Q: What does PBE give for In on the Sn site in SnCu2Ag [Pmn2_1] (substituted fraction x = 1/8)?
A: The density of states within about 0.4 eV of the Fermi energy is 0.265 states/eV per atom.